Simulation summary

When Zn2SiTe4 [I-42m] is calculated with HSE06, the computed direct band gap is 2.31 eV and the computed band gap with SOC is 1.70 eV.
We ran HSE06 on Ag2HgGeTeS3 [P1] and found that its computed direct band gap is 1.47 eV.
We ran HSE06 on Sr4BiNbV6O22 [P1] and found that its computed direct band gap is 1.10 eV.
We ran HSE06 on Sr3Ga3Ge2SbO14 [P321] and found that its computed direct band gap is 5.18 eV, its computed band gap with SOC is 5.05 eV, its calculated density is 5.10 g cm⁻³ and its E_compound − E_competing phases is -26 meV/atom.
When geikielite (MgTiO3) [R-3] is calculated with HSE06, the computed direct band gap is 5.33 eV. As measured, it has a band gap of 3.7 eV (298 K).
We ran HSE06 on GeNb2O6 [C2/c] and found that its computed direct band gap is 2.95 eV, its calculated density is 5.18 g cm⁻³ and its E_compound − E_competing phases is 38 meV/atom.
We ran HSE06 on LiCuAl2S4 [I-4] and found that its computed direct band gap is 3.63 eV.
When NaTaN2 [R-3m] is calculated with HSE06, the computed direct band gap is 2.92 eV and the computed band gap with SOC is 2.18 eV.